{"compound": "Ag2GeS3", "space_group": "Cc", "system": "Ge monovacancy, in the growth regime where the defect forms most readily", "method": "r2SCAN with HSE06 band edges", "midgap formation energy [eV]": 1.20}
{"compound": "Ba2In5P5", "space_group": "Pnma", "system": "Si incorporated on the P sublattice, 4c position, (x, y, z) = (0.3, 0.25, 0.12), growth chemical potentials minimizing the defect's E_form", "method": "r2SCAN+rVV10 with HSE06 band edges", "midgap formation energy [eV]": 0.29}